Computed values

Q: What does HSE06 give for monoclinic Cu2 La1 O4 Y1 (space group #10) (remark: doubtful: it includes the strain energy of another functional's geometry)?
A: The mixing energy relative to LaCuO2 and YCuO2 in the R-3m structure is 16.94 meV/atom.